In-Ga-Zn oxide (amorphous, 2:1:1 metal atomic ratio), O atom (bonded to 1 In and 2 Ga; to 2 In and 2 Ga without the defect; 2.23 Å from the defect) at an O vacancy (charge +2; the missing O was bonded to 2 Ga and 1 Zn; nearest metals Zn at 2.0 Å, Ga at 2.2 Å, Ga at 2.3 Å, Ga at 2.5 Å and Ga at 3.3 Å)
functional: LAK on r²SCAN geometries
remark: such values missed their lab check; a learned potential made the glass
¹⁷O quadrupolar coupling constant C_Q: 4.34 MHz

wurtzite GaN, (H_i–P_N) defect complex, charge +1, Cs symmetry, local vibrational mode: the 3rd highest of 6 found about its light atoms
functional: r2SCAN
remark: the structure may be metastable in r2SCAN; may lie within the host's longitudinal optical band
harmonic vibrational frequency: 752 cm⁻¹

Ruddlesden-Popper Sr2TiO4 with 1 Sn for Ti in 4 formula units, stress-free, space group P4/m, the ideal Ruddlesden-Popper cell's axes a ≤ b
functional: LDA
remark: the same calculation in r2SCAN+rVV10 missed its lab check
soft-mode frequency along the a axis: 67 cm⁻¹
frequency of the b-polarised soft phonon: 67 cm⁻¹
c-axis soft-mode frequency: 218 cm⁻¹
soft-mode fraction of the ionic dielectric tensor component ε_ion,aa: 0.13
soft-mode dielectric strength normalised to the sum over all polar phonons (E ∥ b): 0.13
Δε_soft/ε_ion along c: 0.24

hydrolysis of the Si–N bond in the SiCN cluster model Si(NH2)3-NHSi(CH3)3 by H2O in aqueous solution, 3 further explicit waters, in pure water, associative path
functional: r²SCAN-D4/SMD//B3LYP-D4
remark: this method missed its lab check; ωB97M-V's Si-N barriers are far below those from measured etch rates
Gibbs energy of activation at 25 °C taken as the largest increase from the reactants or any preceding minimum: 66.3 kJ/mol
log10(k_Eyring/s⁻¹) per bond at 25 °C in pure water: 1.2

bare TiN(100) against amorphous SiO2 terminated by 4.1 OH per nm², initial uptake of MoOCl4 after the inhibitor pyridine (100 Pa; a layer with a one-molecule gap in each cell wherever it stays), precursor at 10 Pa
functional: transition-state theory on rev-vdW-DF2//r²SCAN+rVV10 (no better than guessing on published processes)
remark: this method missed its lab check on sticking probabilities; first steps on ideal surfaces, not a film's selectivity; one patch of a glass that a learned potential made; the slab has a lower form; this approach missed its lab check on selectivity; uptake on TiN(100) may be too high
lg of the uptake rate on TiN(100) relative to that on SiO2, at 250 °C: 2.3
lg of the uptake rate on TiN(100) relative to that on SiO2, at 550 °C: 3.2

non-crystalline In-Zn oxide of metal composition In:Zn = 1:1, O atom (neighbours In at 2.15 Å (which has 5 O), In at 2.25 Å (6 O), In at 2.30 Å (5 O), In at 2.44 Å (6 O); 2.31 Å from the defect) at interstitial H (charge -1; as H on metal; nearest metals In at 1.7 Å, In at 1.9 Å, In at 2.7 Å, In at 2.8 Å and In at 3.4 Å)
functional: HSE06 ΔSCF on r²SCAN geometries
remark: not checked against measurements; a learned potential made the glass; usually not the lowest form at this charge; without the cell's charged background, about 0.2 eV higher per unit of positive charge
EB(O 1s) − ⟨EB(O 1s, defect-free film)⟩: -0.18 eV

amorphous SiO2 film surface with an areal OH density of 4.1/nm², reaction O-H* + Ru(EtCp)(dmpd) → O-Ru(EtCp)* + Hdmpd (Ru(EtCp)(dmpd) = (2,4-dimethylpentadienyl)(ethylcyclopentadienyl)ruthenium) at a full inhibitor layer of trimethoxy(propyl)silane (bound by Si(nPr)(OMe)3 + H* → SiC5H13O2* + CH4O; 2.8 per nm²), 1.45 nm² cell
functional: r²SCAN+rVV10
remark: not checked against measurements; from a constrained structure, not a true saddle; one patch of a glass that a learned potential made; the slab has a lower form
ETS relative to the separated reactants: 3.44 eV
Ea from the adsorbed state: 4.09 eV
ΔETS, inhibited minus uninhibited surface, each at its best site: 4.00 eV

amorphous La2O3 with one added Ru atom, mean over cells' lowest sites
functional: r²SCAN+rVV10 on r²SCAN geometries
remark: not checked against measurements; a learned potential made the glass
E(+3/+4) - E_VBM: 0.77 eV
E(+2/+3) - E_VBM: 1.79 eV
E(+1/+2) - E_VBM: 2.38 eV
E(0/+1) - E_VBM: 2.50 eV